DFT results

Crystal; Symmetry; Case; Theory; Remark; Result
amorphous Si3N4 with 4.3 NH2 and 4.3 NH per nm²; -; reaction N-H* + Ta(NtBu)(NMe2)3 → N-Ta(NHtBu)(NMe2)3* (Ta(NtBu)(NMe2)3 = (tert-butylimido)tris(dimethylamido)tantalum), 1.16 nm² cell, gas at 10 Pa; transition-state theory on HSE06-D3(BJ)//r2SCAN+rVV10; "r2SCAN+rVV10 missed its lab check on sticking probabilities; crowded by its periodic images; its edge-sharing tetrahedra may be unusually reactive; one patch of a glass that a learned potential made; the product can fall back, so it assumes a further step that takes 1 s; the slab has a lower form; with estimated vibrations"; "base-10 logarithm of the per-site net rate in s⁻¹ at 150 °C, assuming no competing reactions 0.7; base-10 logarithm of the per-site net rate in s⁻¹ at 250 °C, assuming no competing reactions -2.7; base-10 logarithm of the per-site net rate in s⁻¹ at 350 °C, assuming no competing reactions -5.1; base-10 logarithm of the per-site net rate in s⁻¹ at 450 °C, assuming no competing reactions -6.8"
LuNi2Ge2; I4/mmm, #139; single-crystalline, (110) top surface, in-plane current with I ⟂ [1-11], specularity parameter p = 0 at all surfaces; r2SCAN + a Boltzmann size-effect model; "not checked against measurements; its bulk resistivity comes from a calculation that missed its lab check"; "ρ_film (5 nm, 295 K) 36.8 μΩ-cm; ρ_film (10 nm, 295 K) 31.7 μΩ-cm; ρ_film (20 nm, 295 K) 29.0 μΩ-cm"
IGZO (InGaZnO4); P2/m, #10; V(O)–V(Ga), with an ordered cation distribution, O site with local environment 2 Ga + 2 Zn, mean neighbour distance 1.99 Å, net spin moment 1 μB when the charge is +2 and 2 μB when it is +1, in a metastable geometry when it is +2; HSE06 + one-dimensional multiphonon theory; "may be a broken-symmetry spin state; one charge is never the lowest (negative U); other routes probably dominate; such values missed their lab check badly, and real capture can be far faster"; "electron-capture cross section of the +2 charge state at 300 K, direct multiphonon process 5e-24 cm²; electron-capture cross section of the +2 charge state at 450 K, direct multiphonon process 7.7e-23 cm²; electron capture coefficient Cn at 300 K by direct multiphonon capture, initial charge state +2 1.2e-16 cm³/s; activation energy of the electron capture cross-section near 300 K, charge state +2 0.15 eV; σp (direct multiphonon, 300 K, q = +1) 5e-22 cm²; σp (direct multiphonon, 150 K, q = +1) 7.3e-24 cm²"
BCl2 adsorbed on Mo(321) with an B precoverage of 23.4 nm⁻²; -; 1.11 nm² surface supercell; rev-vdW-DF2; "this method missed its lab check on clean surfaces; the layer has a lower arrangement that the search missed"; formation energy (gas-phase references: HCl, BH3, H2) -2.88 eV
vacancy-compensated Mg-doped Pca2₁ HfO2, Mg on 6.25% of cation sites and vacancies on 3.12% of O sites; -; Hf30Mg2O62 SQS (one configuration), (001) film, in-plane strain 0% biaxial, single domain, long axis labelled 1, polarization axis labelled 3 with its sense taken from the fluorite parent; DFT-PBEsol; not checked against measurements; "stiffness coefficient C44 75 GPa; stiffness coefficient C55 78 GPa; stiffness coefficient C66 105 GPa"
Si(100)-(2×1), with one OH and one H on each dimer, and every OH on the same side of the row; -; O atom (bonded to 2 Si of the surface) of reacted MeSO3H (split into CH4O2S (with no bond to the surface) and O (on Si)), coverage 0.85 per nm²; r2SCAN ΔSCF on r2SCAN+rVV10 geometries; "not checked against measurements; other products may be lower"; "chemical shift ΔEb of the O 1s photoelectron line against S-bonded O in methanesulphonic acid vapour -2.70 eV; initial-state part of the O 1s shift (relative to O bonded to S in gaseous MeSO3H) -0.04 eV; final-state (screening) part of the O 1s shift (relative to O bonded to S in gaseous MeSO3H) -2.66 eV"
added fluorine atom in amorphous Ti35Al15N50; -; in one cell, at the highest saddle of the easiest endless path, with nearby atoms Al 1.82, Ti 2.06, Ti 2.26, Ti 2.30, Ti 2.49, Ti 2.60 Å away; DFT-r2SCAN; a learned potential made the glass; "F Bader charge -0.92 e; F partial volume (approx.) 7.7 Å3; change in the cell's magnetic moment on adding F -0.03 μB; max. host atom displacement (Ti moves most) 0.38 Å"
TaF5 adsorbed on α-cristobalite SiO2(101) with 2.4 × 10¹⁴ OSiMe3 and 2.4 × 10¹⁴ OH per cm²; -; molecular adsorption, coverage 0.61 nm⁻²; HSE06-D3//r2SCAN+rVV10; "not checked against measurements; distant slab atoms move, so it may depend on the cell's size; one of several forms of this termination; counts from the monomer, though the vapour can be largely dimers"; adsorption energy E_ads (negative = exothermic) -1.16 eV
Σ37 (743)[-111] symmetric tilt grain boundary in fcc Rh; -; -; PBEsol + Landauer transport; the same calculation in r2SCAN missed its lab check; "RA product 0.415 fΩ m²; 1 − T̄ (T̄ = mean electron transmission probability) 48.8 %; specific Landauer conductance (per unit area) 1.175 ×10¹⁵ S/m²"
oxygen on the arsenic site near the Al2O3/In0.5Ga0.5As(001) interface (As-terminated In0.5Ga0.5As); -; 4.4 Å beneath the top (001) surface of In0.5Ga0.5As, As-terminated, in contact with Al2O3, interface 1; HISS; "one site in one model; shallow levels aren't counted; includes a wider rearrangement of the stack"; "thermodynamically stable charge state for EF at the In0.5Ga0.5As valence band maximum 1 e; most stable defect charge when the Fermi energy is at the bottom of the In0.5Ga0.5As conduction band -1 e"
HgTl; Pm-3m, #221; crystal structure from r2SCAN; r2SCAN+SOC + Boltzmann transport with a constant mean free path; not checked against measurements; "orbital MR (B ⊥ I, Bλ = 100 T nm, three-axis average) 0.45 %; orbital MR (B ⊥ I, Bλ = 1000 T nm, three-axis average) 15 %; orbital Δρ/ρ (B ∥ I, three-axis average, Bℓ = 100 T nm) 0.20 %; orbital Δρ/ρ (B ∥ I, three-axis average, Bℓ = 1000 T nm) 5.4 %"
aqueous-phase [Co(HO2)(O2)(H2O)4]; -; "octahedral, quintet, ligand bound by 2 O, protonated at O; ligand, in any protonation state: peroxide"; ωB97M-V/SMD//B3LYP-D4 with no outer waters; a ligand is largely a radical, so the oxidation state is only formal; "lowest Wiberg bond order from Co to the ligand's O 0.20; highest Wiberg bond order from Co to the ligand's O 0.33; smallest Co–O(water) Wiberg bond index (WBI) 0.13; greatest Co–Ow Wiberg index among the water ligands 0.15"
(0001) twin boundary in WC-type WC; -; -; PBEsol+SOC + Landauer transport; the same calculation in r2SCAN missed its lab check on pure metals' clean boundaries; "RA product 16.6 fΩ m²; 1 − T̄ (T̄ = mean electron transmission probability) 79.1 %; specific Landauer conductance (per unit area) 0.04759 ×10¹⁵ S/m²"
TiN(111) with θ(O) = 1 at the next N sites and θ(H) = 1/3 on top of the O; -; reaction O-H* + MoCp2H2 → O-MoH(C5H5)2* + H2 (MoCp2H2 = bis(cyclopentadienyl)dihydridomolybdenum), surface cell area 0.93 nm², p = 10 Pa; transition-state theory on rev-vdW-DF2//r2SCAN+rVV10; "this method missed its lab check on sticking probabilities; from a constrained structure, not a true saddle; with estimated vibrations"; "Arrhenius Ea of the reaction from the adsorbed state at 250 °C 1.30 eV; log10 k_fwd (k_fwd in s⁻¹, adsorbed reactant) at 250 °C 0.3; log10 of the reaction probability per surface collision at 250 °C -9.1"
the gas-phase dissociation NiF(acac)⁻ → Ni(acac)⁻ + F; -; acac: acetylacetonato; ωB97M-V//ωB97X-D3(BJ); not checked against measurements; ΔE of dissociation at 0 K 5.80 eV
displacement of 2 H2O from aqueous [Al(H2O)6]³⁺ by one C3H5O3⁻ anion to form [Al(C3H5O3)(H2O)4]²⁺; -; ligand, in any protonation state: L-lactate; ωB97M-V/C-PCM//B3LYP-D4 with no outer waters; the same calculation in ωB97M-V/SMD missed its lab check; binding constant expressed as log10 K at 25 °C 17.6
HCHO* dissociation to CH2* + O* at the (110) surface of tungsten; -; -; rev-vdW-DF2; -; "r(C···O) of the scissile bond in the transition structure 1.86 Å; magnitude of the TS imaginary frequency with the slab atoms held fixed 493 cm-1; net QTAIM charge on the adsorbate in the transition state -1.28 e; ΔZPE‡ (forward) -0.06 eV"
rutile TiO2; P42/mnm; interstitial Cu, with the pure elements as reservoirs; r2SCAN with HSE06 band edges; "a lower state may be missing; not checked against measurements"; "formation energy for EF in the middle of the band gap 0.57 eV; defect charge state q (EF at midgap) 2 e"
gaseous GaMe2(SMe); -; name: (methanethiolato)dimethylgallium; binary-encounter-Bethe (BEB) theory on Hartree-Fock orbitals with an ωB97M-V threshold; not checked against measurements; "kiz (Maxwellian, Te = 2 eV) 5.6e-16 m³/s; kiz (Maxwellian, Te = 3 eV) 4e-15 m³/s; kiz (Maxwellian, Te = 5 eV) 2.4e-14 m³/s; kiz (Maxwellian, Te = 10 eV) 1.2e-13 m³/s"
NO on Se's site in free-standing monolayer 2H-MoSe2; -; -; r2SCAN+rVV10; -; lowest-energy charge state for a mid-gap Fermi level 0.00 e
amorphous ternary oxide containing indium and zinc in a mole ratio of 1 to 1; -; O atom (bonded to 4 Zn at 1.92 to 1.99 Å), undefected host, quenched structure no. 4; DFT-r2SCAN; "such values missed their lab check; a learned potential made the glass"; "¹⁷O quadrupolar coupling constant C_Q -1.12 MHz; EFG asymmetry parameter η 0.66"
periclase (magnesium oxide); -; Zn(Mg), uncharged; r2SCAN + T-matrix and Boltzmann transport; this method missed its lab check; "κL at 300 K with 1 × 10¹⁷ defects/cm³ 53.8 W m-1 K-1; lattice component of the thermal conductivity at 300 K with 1 × 10¹⁸ defects per cm³ 53.6 W m-1 K-1; κph (T = 300 K, n_def = 1 × 10¹⁹ cm⁻³) 52.4 W m-1 K-1; κph (T = 300 K, N_def = 1 × 10²⁰ cm⁻³) 45.7 W m-1 K-1; κL at 300 K with 1 × 10²¹ defects/cm³ 28.5 W m-1 K-1"
the 180° domain wall on (21-30) in wurtzite BeO; -; an IDB* with a kink every 2½ cells, whose step moves those kinks; HSE06 on r2SCAN+rVV10 geometries; "not checked against measurements; small changes of the gap are unreliable"; "calculated band-gap energy (of a single domain, on the supercell's k-mesh) 9.65 eV; calculated band-gap energy (with the walls, on the supercell's k-mesh) 9.56 eV; valence band maximum referenced to the monodomain VBM 0.07 eV; conduction band edge relative to a single domain's -0.01 eV"
zinc-blende GaP; F-43m; Na on Ga's site; DFT-HSE06; -; "closest sodium–phosphorus distance, charge state -2 2.49 Å; off-center displacement of Na (charge state -2) 0.07 Å"